First-principles data

MACE-MPA-0 (machine-learned potential) run on B2 TiRu (Pm-3m, No. 221), biaxially strained by +1.2% in the (111) plane finished: energy relative to the unstrained structure = 4.240 meV/atom, average in-plane stress (tensile positive) = 3.820 GPa
PBEsol run on corundum-type In2O3 (R-3c, No. 167), +2.25% strain applied along the [11-20] axis finished: energy relative to the unstrained structure = 3.608 meV/atom, uniaxial tensile stress (negative in compression) = 4.210 GPa
rigid-ion Morse (force field) run on O6 Si2 Ti1 (C2, No. 5), under biaxial strain of +1.6% in the (001) plane, other dimensions fixed finished: energy relative to the unstrained structure = 1.547 meV/atom, average in-plane stress (tensile positive) = 1.044 GPa
GFN1-xTB (tight binding) run on Ge1 Sn1 (I2_12_12_1, No. 24), biaxially strained by -2.4% in the (001) plane finished: energy relative to the unstrained structure = 7.823 meV/atom, average in-plane stress (tensile positive) = -1.860 GPa